Calculated properties

Formula & Symmetry & Method & Result \\
\hline
AsSe3S2F & P1 & HSE06+D3(BJ) & mean atomic volume 23.9 A^3/atom \\
Ta4Mo & I4/m & EAM (force field) & single-crystal elastic constant C44 92.27 GPa; Poisson's ratio ν_H in the Hill approximation 0.334; longitudinal wave velocity of the polycrystalline aggregate 4.438 km/s; polycrystalline transverse sound velocity 2.216 km/s; Debye temperature (elastic) 285.1 K \\